orthorhombic PbHf<sub>2</sub>SiO<sub>8</sub> (space group Imm2) by HSE06@PBE -> calculated band gap 2.72 eV